| compound | symmetry | theory | result |
|---|---|---|---|
| MnCu4Zn5 | P4/mmm | DFT-r2SCAN | magnetic moment per atom 0.00 μB per atom |
| Au$_3$Sn$_5$Sb | P2/m, monoclinic | DFT-r2SCAN | computed energy gap including spin-orbit interaction 0.00 eV |
| Ba$_2$IrF$_8$ | C2/m, monoclinic | DFT-r2SCAN | electron DOS effective mass 21 m_0; effective density of states in the conduction band at 300 K 2.4e+21 per cm³; energy offset of the next same-spin conduction band 2.31 eV; valence-band density-of-states effective mass 28 m_0; hole effective density of states (Nv) at 300 K 3.8e+21 per cm³; VB1–VB2 splitting in the spin channel of the VBM 0.29 eV |
| WGeAs | C2/m, monoclinic | DFT-r2SCAN | shear modulus of elasticity 113 GPa; Young's modulus of elasticity 275 GPa; Poisson's ratio 0.22; calculated density 10.9 g/cm³; bulk modulus 162 GPa; universal anisotropy index (5G_V/G$_R$ + K$_V$/K$_R$ − 6) 0.45 |
| Rb2SrNpO4 | P2/m | DFT-r2SCAN | CBM effective mass 15.00 m_0 |
| MgRhAs | P4/nmm, tetragonal | DFT-r2SCAN | bare intraband plasma frequency ħω_p 3.50 eV; smallest principal Drude plasma energy ħω_p 3.26 eV; energy of the lowest-lying plasmon 2.20 eV; width of the transparent window on the high-energy side of the plasmon 0.00 eV; solar absorptance of an opaque sample 50 %; light transmittance τ$_v$ of a 10 nm layer 46 % |
| SrMg$_2$S$_3$ | P$\bar{3}$m1, trigonal | r2SCAN shifted to the HSE06 gap | long-wavelength index of refraction 2.21; high-frequency dielectric constant ε$_∞$ 4.90; refractive index at a wavelength of 589 nm 2.30; long-wavelength refractive-index anisotropy 0.016; birefringence at 589 nm 0.022; constringence 20 |
| La2MgPdO6 | P21/c | DFT-r2SCAN | number of electrons in occupied 2p states per O atom 4.9; centroid of the occupied O 2p PDOS (E$_{VBM}$ = 0) -2.27 eV |
| Ba$_2$Ag$_5$In$_4$ | Fmmm, orthorhombic | DFT-r2SCAN | volume-normalised absorption cross-section of a small spherical particle in water over 400–700 nm 19 μm²/μm³; volume-normalised absorption cross-section of a small spherical particle in water over 700–1350 nm 4.9 μm²/μm³ |
| Rh3Bi14 | Fddd | r2SCAN+rVV10 | D(E$_F$) 0.43 per eV per atom |
| YCu$_3$(OH)$_6$Cl$_3$ | P$\bar{3}$m1, trigonal | DFT-HSE06 | computed VBM–CBM gap 3.97 eV |
| Na$_4$SrSi$_2$Te$_6$ | C2, monoclinic | DFT-HSE06 | computed smallest valence-to-conduction band separation at the same k-point 2.71 eV; computed energy gap including spin-orbit interaction 2.50 eV; computed lowest direct bandgap including spin-orbit interaction 2.62 eV |
| LiCdIn$_2$Br$_5$ | Cmc2$_1$, orthorhombic | r2SCAN+rVV10 | average Bader volume of Li 3.8 Å3; average Bader volume of Cd 17.3 Å3; average Bader volume of In 29.5 Å3; average Bader volume of Br 36.5 Å3 |
| MgCr3Pd12 | P4/mmm | DFT-r2SCAN | magnetic moment per atom 0.00 μB per atom |
| Zr$_2$CuAl$_3$ | R$\bar{3}$m, rhombohedral | DFT-r2SCAN | shear modulus of elasticity 85.7 GPa; Young's modulus of elasticity 209 GPa; Poisson's ratio 0.22; calculated density 5.35 g/cm³; bulk modulus 124 GPa; universal anisotropy index (5G_V/G$_R$ + K$_V$/K$_R$ − 6) 0.07 |
| Y$_4$BiAs$_3$ | P6$_3$/mmc, hexagonal | r2SCAN+rVV10 | mean imaginary dielectric constant ε₂ due to interband transitions at wavelengths of 800 to 2500 nm 10 |